Computed values

r2SCAN run on Sr2SF2 (P-3m1) finished: shear modulus = 35 GPa, Young's modulus = 87 GPa
band alignment in G0W0 (on r2SCAN's bands) run on orthorhombic Cl2 F1 Nb1 O1 (100) surface (Cmc21) finished: ionisation energy by G0W0 at the most stable face = 9.65 eV, electron affinity by G0W0 = 5.89 eV
r2SCAN run on orthorhombic Ac1 B2 Rh2 (110) surface (Fddd) finished: surface energy = 1.31 J/m2
vdW-DF-cx run on orthorhombic barium fluorohydride (Pnma) finished: volume = 18.3 Å³/atom
r2SCAN+rVV10 run on trigonal Al2 Ba1 Li1 Pt2 (01-12) surface (P-3m1) finished: work function = 3.46 eV
r2SCAN run on Pt3Cd2Ge (R-3m) finished: magnetic moment = 0.00 μB/atom
r2SCAN run on Be4Al5B11O28 (P1) finished: volume = 8.3 Å³/atom
r2SCAN run on Ca3Ga2N4 (C2/c) finished: magnetic moment = 0.00 μB/atom
r2SCAN+rVV10 run on rhombohedral barium monouranate (01-12) surface (R-3m) finished: ionization potential = 5.85 eV
r2SCAN run on rhombohedral Ba2 Cd1 Pd6 (R-3m) finished: volume = 20.7 Å³/atom
VASP (PBEsol) run on CuGaS2 with 39% CuAlS2, doped with 10^19 cm⁻³ Mg, grown at 400 °C with anion share 1 and copper share 0.1 finished: log10 of the holes per cm³ = 20.47, log10 of the compensating charge per cm³ = 16.93, supersaturation = -0.0310 eV
r2SCAN run on YNiBeC (P4/nmm) finished: calculated band gap = 0.00 eV